Simulation summary

We ran DSH on Ga$_{2}$AlAs$_{3}$ [#156] and found that its calculated direct band gap is 1.736 eV.

We ran PET-OMat-S (machine-learned potential) on HgCdZn$_{2}$Se$_{4}$ [#25] and found that its average volume per atom is 26.8 Å3/atom.

When ScAlTa$_{2}$O$_{8}$ [#65] is calculated with PBEsol, the average volume per atom is 11.0 Å3/atom.

When Zr$_{2}$Ta$_{2}$CoIrSi$_{4}$ [#21] is calculated with PBEsol (remark: doubtful: the cell and its end members may not have kept one structure), the ZrTaCoSi$_{2}$–ZrTaIrSi$_{2}$ mixing energy (I$\bar{4}$m2 endmembers as reference) is -3.564 meV/atom.